DFT results

## CoAuCu2Sn4 (space group No. 156), indium-for-tin substitution (In(Sn)) (next to 3 Co and 3 Cu), with 25% indium
DFT (r2SCAN) results
D(E) averaged from about 0.4 eV below to about 0.4 eV above EF: 0.532 states/eV per atom

## Zr2SSe3 (space group No. 156), arsenic-for-selenium substitution (As(Se)) (site 2 of 3), 1/12 substitution
rev-vdW-DF2 results
calculated energy gap between occupied and unoccupied states: 0.000 eV

## LaNi2As2(101) slab (space group No. 139), 11.4 Å slab
DFT (r2SCAN) results
γ_surf: 1.01 J m-2

## TaNbAl6 (space group No. 123), neutral vacant aluminum site (Va(Al)) (next to 8 Al, 2 Nb and 2 Ta), pure-element reservoirs, 32-atom supercell
DFT (PBE) results
defect formation energy: 2.57 eV

## Li2Si2O5 (space group Ccc2), N substituting for O (2-fold site), 1 in 20
DFT (LDA) results
net magnetic moment of the simulation cell (spin only): 1 μ_B
maximum local spin moment: 0.468 μ_B

## orthorhombic dibismuth triselenide(001) slab, 11.4 Å slab
DFT (PBE) results
mean nearest-neighbour distance: 2.735 Å
film thickness t from the outermost nuclear positions: 10.78 Å
minimum interatomic distance: 2.710 Å

## ZrAlB4 (space group No. 47), oxygen-for-boron substitution (O(B)) (site 1 of 2), 1/16 substitution
DFT (PBE) results
D(E) averaged from about 0.4 eV below to about 0.4 eV above EF: 0.200 states/eV per atom

## Ta3Ti(110) slab (space group No. 225), 7.0 Å slab
optB88-vdW results
remark: doubtful
D(E) averaged from about 0.2 eV below to about 0.2 eV above EF: 1.675 states/eV per atom